Simulation summary

cubic TiN (Fm-3m), B trapped at a vacancy of Ti | PBEsol on rescaled r²SCAN geometries (remark: not checked against measurements) | log10 of the vacancy concentration per host atom required to trap 50% of the B at 100 °C: -53.1 | log10 of the vacancy concentration per host atom required to trap 50% of the B at 400 °C: -29.6 | log10 of the vacancy concentration per host atom required to trap 50% of the B at 800 °C: -18.7
hexagonal Ti2AlC (P6_3/mmc), B trapped at a vacancy of Ti | PBEsol on rescaled r²SCAN geometries (remark: not checked against measurements; the lone vacancy reconstructs, with one Al atom moved from its own site to a site of Ti) | log10 of the vacancy concentration per host atom required to trap 50% of the B at 100 °C: -12.0 | log10 of the vacancy concentration per host atom required to trap 50% of the B at 400 °C: -6.4 | log10 of the vacancy concentration per host atom required to trap 50% of the B at 800 °C: -3.8
cubic TiC (Fm-3m), B trapped at a vacancy of C | r²SCAN+rVV10 on rescaled r²SCAN geometries (remark: not checked against measurements) | log10 of the vacancy concentration per host atom required to trap 50% of the B at 100 °C: -21.5 | log10 of the vacancy concentration per host atom required to trap 50% of the B at 400 °C: -11.9 | log10 of the vacancy concentration per host atom required to trap 50% of the B at 800 °C: -7.5
RuAl (Pm-3m), B trapped at a vacancy of Al | r²SCAN (remark: not checked against measurements; the lone vacancy reconstructs, with one Ru atom moved from its own site to a site of Al) | log10 of the vacancy concentration per host atom required to trap 50% of the B at 100 °C: -34.8 | log10 of the vacancy concentration per host atom required to trap 50% of the B at 400 °C: -19.4 | log10 of the vacancy concentration per host atom required to trap 50% of the B at 800 °C: -12.4
cubic TaC (Fm-3m), B trapped at a vacancy of C | PBEsol on rescaled r²SCAN geometries (remark: not checked against measurements) | log10 of the vacancy concentration per host atom required to trap 50% of the B at 100 °C: -54.5 | log10 of the vacancy concentration per host atom required to trap 50% of the B at 400 °C: -30.0 | log10 of the vacancy concentration per host atom required to trap 50% of the B at 800 °C: -18.6
cubic Mo (Im-3m), B trapped at a vacancy | RPBE on rescaled r²SCAN geometries (remark: not checked against measurements) | log10 of the vacancy concentration per host atom required to trap 50% of the B at 100 °C: -33.9 | log10 of the vacancy concentration per host atom required to trap 50% of the B at 400 °C: -19.5 | log10 of the vacancy concentration per host atom required to trap 50% of the B at 800 °C: -12.9